One impact of a neutral 25 eV Ar atom on hydroxylated (-111) surface of monoclinic HfO2, with 2.3 terminal and 2.3 bridging OH per nm², after 4.6 OH per nm² have been exchanged for Cl (impinging normally, impact parameters 0.71 Å (Cl, 1.5 Å above the top) and 0.86 Å (Hf, 0.8 Å below the top), slab 0 K) was studied in RPBE on r2SCAN geometries (remark: not checked against measurements; an atom too slow to escape was removed all the same; one trajectory, not a mean), where its lasting energy change (of the relaxed slab and whatever left it, at rest, over the untouched slab and the free projectile) equals 4.73 eV. Within PBEsol on r2SCAN geometries, one impact of a neutral 50 eV Ar atom on bare Si0.5Ge0.5(100), with buckled dimers (p(2×2)) (incident at 55° from the normal, on a line that passes 1.65 Å from Ge at the top and 1.99 Å from Ge 1.5 Å below the top, slab at 0 K) (remark: not checked against measurements; not converged with the k-mesh; one trajectory, not a mean) is found to have a lasting energy change (of the relaxed slab and whatever left it, at rest, over the untouched slab and the free projectile) of 2.45 eV. Within RPBE on r2SCAN geometries, one impact of a neutral 25 eV Ar atom on F-covered W(110) (14.2 F nm⁻², added to the bare surface) (θ = 0°, impact point 0.1 Å from the uppermost W atom, impact parameters 1.27 Å and 1.48 Å to two F atoms at +1.6 Å and +1.6 Å relative to the top, Ts = 0 K) (remark: not checked against measurements; one trajectory, not a mean) is found to have a lasting energy change (of the relaxed slab and whatever left it, at rest, over the untouched slab and the free projectile) of 8.45 eV. One impact of a neutral 15 eV Ar atom on reconstructed a-SiO2 surface with F (at normal incidence, lateral offsets 0.56 Å from F (1.4 Å down from the top) and 0.92 Å from Si (2.3 Å down from the top), surface at 0 K) was studied in PBEsol on r2SCAN geometries (remark: not checked against measurements; one trajectory, not a mean; a learned potential made the glass), where its lasting energy change (of the relaxed slab and whatever left it, at rest, over the untouched slab and the free projectile) equals 0.86 eV. One impact of a neutral 5 eV Cl atom on dimerized Si(100) (2×1) with a single F chemisorbed on every dimer atom (incident at 0° to the surface normal, trajectory 1.31 Å and 0.63 Å from two Si atoms at depths of 2.5 Å and 3.9 Å below the top respectively, 0 K slab) was studied in r2SCAN+rVV10 on r2SCAN geometries (remark: not checked against measurements; one trajectory, not a mean), where its lasting energy change (of the relaxed slab holding the Cl and whatever left it, at rest, over the untouched slab and the free projectile) equals -1.96 eV. One impact of a neutral 50 eV Ar atom on uncovered Cu(111) substrate (30° off normal, 0 K slab, initial line of flight 0.44 and 1.77 Å from two outermost-layer Cu atoms) was studied in r2SCAN+rVV10 on r2SCAN geometries (remark: not checked against measurements; one trajectory, not a mean), where its lasting energy change (of the relaxed slab and whatever left it, at rest, over the untouched slab and the free projectile) equals 1.91 eV. One impact of a neutral 50 eV Ar atom on GaN(0001) with three Cl for every four top Ga atoms (incident along the normal, on a line that passes 1.65 Å from Cl 1.8 Å above the top and 1.91 Å from Cl 1.8 Å above the top, slab at 0 K) was studied in DFT-r2SCAN (remark: not checked against measurements; a longer run might end differently; one trajectory, not a mean), where its lasting energy change (of the relaxed slab and whatever left it, at rest, over the untouched slab and the free projectile) equals 9.33 eV. Within r2SCAN+rVV10 on r2SCAN geometries, one impact of a neutral 25 eV Ar atom on bare amorphous Al2O3 (incident along the normal, aimed at a point 0.1 Å from the middle of the widest gap between the top atoms, on a line that passes 0.60 Å from O 1.6 Å below the top and 1.78 Å from Al 1.7 Å below the top, slab at 0 K) (remark: not checked against measurements; one trajectory, not a mean; a learned potential made the glass; too near zero to tell its sign) is found to have a lasting energy change (of the relaxed slab and whatever left it, at rest, over the untouched slab and the free projectile) of 0.29 eV.